Computed values

Compound, Symmetry, System, Theory, Remark, Surface energy [J m-2]
(101)-oriented BiSc2O2 surface, "I4/mmm, no. 139", 10.5 Å thick film, LDA, doubtful: it includes the strain energy of another functional's geometry, 1.07
(11-20)-oriented NaCsPH surface, "P3m1, no. 156", 10.2 Å thick film, HISS, doubtful: it includes the strain energy of another functional's geometry, 0.32
(10-10)-oriented Ga3IrY2 surface, "P6_3/mmc, no. 194", 14.1 Å thick film, PBEsol, -, 1.26
RuSbP, Pmn21, "(010) surface, 11.1 Å film", PBEsol, -, 1.86
(100)-oriented Sn6Cu2Au3Co surface, "C2/m, no. 12", 13.0 Å thick film, PET-OMat-S (machine-learned potential), -, 0.73
(11-20)-oriented PtY2Te surface, "R-3m, no. 166", 10.2 Å thick film, PBEsol, -, 1.06
Ba5AgZn4, P4/mmm, "(110) surface, 11.3 Å film", PBEsol, -, 0.48
(10-10)-oriented Ga2CuAu4Sr surface, "R-3m, no. 166", 3.8 Å thick film, r2SCAN, -, 0.88